DFT results

GGA-PBEsol predicts that Pb4Hg2S3Se3 (C2/m) has a D(E) averaged from about 0.4 eV below to about 0.4 eV above E_F of 0.158 states/eV per atom. EAM (force field) gives trigonal intermetallic TiMo5 (#164) a cell volume per atom of 16 A^3/atom. r²SCAN predicts that tetragonal BeZnSi2Sb4 (#82) (remark: without LO-TO splitting) has a top zone-centre optical mode of 469 cm⁻¹. r²SCAN gives triclinic Rb2SiSe3 (#2) an average ε_∞ of 3.608 and a mean long-wavelength refractive index of 1.900. LDA predicts that tetragonal intermetallic BaCaMg (#107) ((110) biaxial strain, ε = +1%) has a theoretical energy band gap of 0.0 eV. r2SCANh predicts that hexagonal NaBC (#194) (under biaxial strain of +3% in the (0001) plane, other dimensions fixed) has a theoretical minimum vertical band gap of 2.052 eV. GFN1-xTB (tight binding) gives rock-salt PbSe (#225) (under biaxial strain of +1% in the (110) plane, other dimensions fixed) a total energy per atom referenced to zero strain of 3.626 meV/atom and a mean in-plane normal stress in the tension-positive convention of 2.160 GPa. r²SCAN gives tetragonal B2NAs (#122) a calculated density of 4.912 g/cm³, a ⟨d_NN⟩ of 1.751 Å, an a-axis length of 4.242 Å, a c-axis lattice parameter of 8.307 Å and an average nearest-neighbor distance at the 4-coordinate As site of 2.026 Å. LDA predicts that LaIrCu (Imma) has a cell volume per atom of 17 A^3/atom. r²SCAN gives tetragonal NaCuHgSnSe4 (#82) (under biaxial strain of +2.4% in the (110) plane, other dimensions fixed) (remark: without LO-TO splitting) a top zone-centre optical mode of 205 cm⁻¹. MACE-MPA-0+D3(BJ) (machine-learned potential) predicts that Ca3Sb2S4Te2 (R-3m) has a heat of formation of -1.3 eV/atom. PET-OMat-S (machine-learned potential) gives ScHfZr3 (Cm) (+0.8% biaxial strain in the (001) plane) (remark: without LO-TO splitting) a top zone-centre optical mode of 182 cm⁻¹.